compound; system; method; remark; result
substrate-free HfO2 film 6 cation layers thick, cut parallel to the (101) plane of the tetragonal P42/nmc crystal; indexed on a 3.6 × 3.6 × 5.2 Å cell, bare, doped with 1 Ta for Hf and 1 N for O per 45 Å² cell, dopants in the outermost cation layer; PBEsol on r2SCAN+rVV10 geometries; "not checked against measurements; the doped film is only metastable"; "solution energy (taking up monoclinic TaON and giving off monoclinic HfO2) 0.262 eV per Ta; doping-induced change in the vacuum level difference (dopant-side surface minus opposite surface) 0.06 eV"
the gas-phase reaction CH3N(CH3)CH2CH2NCH2 → CH3N(CH3)CHCH2 + CH2NH; -; ωB97M-V//PBE0-D3(BJ); not checked against measurements; ΔH_rxn at 298 K 54.4 kJ mol⁻¹